DFT results

r2SCAN gives an O vacancy close to the SiO$_{2}$/Al$_{0.25}$Ga$_{0.75}$N interface for the two polar orientations of Al$_{0.25}$Ga$_{0.75}$N (4.1 Å into the amorphous SiO2 from interface 2, the N face, (000-1), of Al0.25Ga0.75N against SiO2, at a site bonded to 2 Si) (remark: one site in one model; a metastable level in HSE06; the same calculation in HSE06 missed its lab check) an ε(+2/+1) − E$_{VBM}$, Al$_{0.25}$Ga$_{0.75}$N of 0.52 eV and an ε(+1/0) − E$_{VBM}$, Al$_{0.25}$Ga$_{0.75}$N of 0.54 eV. TASK gives the nitrogen vacancy with an added hydrogen atom near the interface of Si$_{3}$N$_{4}$ deposited on the polar faces of Al$_{0.25}$Ga$_{0.75}$N (1.4 Å into the amorphous Si3N4 from interface 2, the N face, (000-1), of Al0.25Ga0.75N against Si3N4) (remark: one site in one model; one charge is only metastable; the passivant doesn't stay bonded at the defect; its depth differs with its charge; the same calculation in HSE06 missed its lab check) an ε(+2/+1) − E$_{VBM}$, Al$_{0.25}$Ga$_{0.75}$N of 4.58 eV. HSE06 gives N on O's site near the interface of Al2O3 on Al0.25Ga0.75N(0001) (1.7 Å into the amorphous Al2O3 from interface 2, the N face, (000-1), of Al0.25Ga0.75N against Al2O3, at a site bonded to 3 Al) (remark: one site in one model; one charge is only metastable; the glass itself may hold the carrier; a lower electronic state wasn't relaxed; includes a wider rearrangement of the stack; not converged with the cell's size; this method missed its lab check) an ε(+3/+2) − E$_{VBM}$, Al$_{0.25}$Ga$_{0.75}$N of -0.02 eV, a conduction band minimum of Al$_{0.25}$Ga$_{0.75}$N minus the (+3/+2) charge transition level of 3.74 eV, a +3/+2 trap level above the valence band edge of amorphous Al$_{2}$O$_{3}$ of 0.87 eV and a trap level (+3/+2) below E$_{C}$ of a-Al$_{2}$O$_{3}$ of 4.57 eV.